Within r²SCAN, an In atom (bonded to 6 O; 3.88 Å from the defect) at an O vacancy holding two H (charge +2; as one H on metal and a hydroxyl; the missing O was bonded to 2 Ga and 1 Zn; nearest metals Ga at 1.8 Å, Zn at 1.9 Å, Ga at 2.8 Å, Ga at 3.2 Å and In at 3.5 Å) in non-crystalline In–Ga–Zn oxide with [In]:[Ga]:[Zn] = 10:1:1 (remark: such values missed their lab check, which had only other elements; a learned potential made the glass) is found to have a C_Q (e²qQ/h) of ¹¹⁵In of -156 MHz and a η_Q of 0.75.

Within transition-state theory on PBEsol, an individual Os atom on the (111) surface of Pd (remark: the same calculation in r2SCAN+rVV10 missed its lab check on barriers; functionals disagree on its spin; only a scale, as the barrier is under 3 kT) is found to have a Γ_hop per path in the easiest direction at 100 °C of 1.4e+11 s⁻¹, a Γ_hop per path in the easiest direction at 250 °C of 3.2e+11 s⁻¹ and a Γ_hop per path in the easiest direction at 400 °C of 5e+11 s⁻¹.

Within optB88-vdW on rev-vdW-DF2 geometries, an ordered monolayer of the amine C18H39N (R-NH2 → RNH2*, R = octadecyl) on bare m-ZrO₂(001) surface (coverage 2.48 molecules nm⁻², 2 per surface cell) (remark: not checked against measurements; the surface may rebuild to a lower form; includes a rearrangement of the surface) is found to have an average reaction energy per adsorbate (uncoated surface and gas as reference, negative = favourable) of -3.44 eV.

Within PW6B95-D3(BJ)//ωB97X-D3(BJ), the gas-phase ligand exchange Ru(MeCp)2 + AlCl3 → Ru(MeCp)Cl + Al(MeCp)Cl2 (remark: not checked against measurements) is found to have a TS enthalpy at 298 K relative to separated reactants (singlet pathway, step 1 of 2) of 42.0 kJ mol⁻¹.

Within rev-vdW-DF2, an ordered monolayer of the carboxylic acid C13H26O2 (R-COOH → RCOO* + ½ H2, R = dodecyl) on bare (110) surface of NiAl (remark: this kind of calculation missed its lab check) is found to have a grafting density σ with the lower energy per molecule (tested at 3.46 and 4.33) of 4.33 molecules/nm².

The reaction Sn(NMe2)4 → Sn(NMe2)3* + NMe2* (dissociative adsorption) on bare α-quartz SiO2(0001), closed by siloxane bridges (1.44 nm² simulation cell) was studied in r2SCAN+rVV10, where its net Bader charge of the reacting Si atom at the saddle point equals 3.27 e, its net Bader charge of the reacting O atom at the saddle point equals -1.51 e, its net Bader charge of the reacting Sn atom at the saddle point equals 2.24 e and its net Bader charge of the reacting N atom at the saddle point equals -1.54 e.

Within r²SCAN, the Sc(Ga)-Si(Ga) associate in GaN (charge +1, C1 symmetry, local vibrational mode: the 2nd highest of 7, mainly a stretch of N-Si) is found to have a fractional contribution to the kinetic energy of the mode from one nitrogen atom located 1.77 Å from the defect silicon of 0.61, a proportion of the vibrational mode's kinetic energy localised on the silicon of the defect of 0.22 and an angle between the c axis and the displacement of the defect Si atom of 75 degrees.

Within r2SCAN with HSE06 band edges, the point defect Agᵢ in ferroelectric TaLiO₃ (R3c) (optimal growth conditions for doping, Ag at 0 eV on a chemical-potential scale where the pure element is 0) (remark: a lower state may be missing; an unsure finite-size correction; the guest may have taken a host atom's site; not checked against measurements) is found to have a defect formation energy at the valence band maximum (q = +5) of -6.14 eV and a defect formation energy at the valence band maximum (q = +4) of -5.22 eV.

the gas-phase ligand exchange AlF3 + SiCl(CH3)3 → AlClF2 + SiF(CH3)3 was studied in CCSD(T)//ωB97X-D3(BJ) (remark: not checked against measurements), where its enthalpy of the singlet transition state relative to the separated reactants at 298 K equals -14.4 kJ mol⁻¹.

An In atom (with a share of the trapped electrons; neighbours O at 2.09, 2.11 and 2.14 Å; nearest metal In at 2.76 Å; 1.99 Å from the defect) at an O vacancy with one H 3.4 Å away (charge -1; as H on metal; the missing O was bonded to 3 In and 1 Ga; the metals nearest to the vacant site are In at 1.5 Å, In at 2.0 Å, Ga at 2.2 Å, In at 3.3 Å and Ga at 3.6 Å) in amorphous In-Ga oxide (In:Ga = 1:1) was studied in LAK on r2SCAN geometries (remark: such values missed their lab check, which had only other elements; a learned potential made the glass; metals trap two of the electrons, and in HSE06 such forms are almost never as stable as charge +1; the sign means little, as η is near 1), where its C_Q (e²qQ/h) of ¹¹⁵In equals -137 MHz and its η_Q equals 0.93.

Within r²SCAN, ZnSe (space group F-43m) doped with Na to 1.4×10²¹ cm⁻³ (6.25% substitution of Zn) (regularly spaced neutral dopants, constrained to the pristine r2SCAN cell, no SO coupling) (remark: the same calculation in HSE06 missed its lab check) is found to have a blue shift of the absorption edge of 0.500 eV, a free-hole optical mass m_opt of 0.864 m_e and an intraband plasma frequency of 1.48 eV.

Within rev-vdW-DF2, the band of the Si-Cl stretch of Cl bonded to Si (mixed with the motion of the slab's own bonds; one mode per cell) at the reacting site after the step SiCl4(g) → SiCl3* + Cl* (at two bonded surface atoms (bare Si and bare Si)) on H-terminated Si(110) (apart from the reaction site) (slab model with a cell area of 1.3 nm²) (remark: the product may have lower forms) is found to have a harmonic wavenumber of 491 cm-1.